[PET-OMat-S (machine-learned potential)] Sn3S [R-3c]: cell volume per atom = 27.0 Å³ per atom
[DFT-PBEsol] SnSi₃ [P3m1, No. 156], biaxial ε_∥ = -0.75%, (0001) plane: ΔE vs. the undeformed cell = 1.552 meV/atom, ⟨σ_∥⟩ (tension positive) = -1.328 GPa
[PET-OMat-S (machine-learned potential)] Sc₂MoAl₅ [I4mm, No. 107]: heat of formation = -0.33 eV atom⁻¹
[DFT-r2SCAN] LaZrBi [P4/nmm, No. 129]: average DOS within approximately ±0.4 eV of the Fermi level = 0.889 states/eV per atom
[PET-OMat-S (machine-learned potential)] ScZrAu₆ [P4/mmm, No. 123]: cell volume per atom = 18.9 Å³ per atom
[PET-MAD-S 1.6 (machine-learned potential)] MgAl2GeN4 [I-42m]: lowest q = 0 optical phonon frequency ν_opt (minus sign if imaginary) = 292.2 1/cm
[HISS+SOC] LaTi₂Al₄ [I4/mmm, No. 139]: cell volume per atom = 19.2 Å³ per atom
[rVV10] PtNb₂S₄Se₂ [C2/m, No. 12]: bulk modulus K = 44 GPa
[DFT-r2SCAN] layered perovskite Rb₂MgF₄: static dielectric constant κ = 5.6
[PET-OMAD-S (machine-learned potential)] TaW₂Mo [Immm, No. 71], external pressure of 4 GPa: lowest q = 0 optical phonon frequency ν_opt (minus sign if imaginary) = 146.4 1/cm
[rev-vdW-DF2] NbMoS₃Se [P3m1, No. 156], uniaxial strain ε = -1.5% along [112̄0]: average DOS within approximately ±0.2 eV of the Fermi level = 0.495 states/eV per atom, ΔE vs. the undeformed cell = 2.316 meV/atom, axial stress under uniaxial loading (tensile positive) = -2.630 GPa
[DFT-PBEsol] rutile tungsten dioxide [P4₂/mnm, No. 136], biaxial ε_∥ = +0.5%, (100) plane: computed electronic band gap = 0.00 eV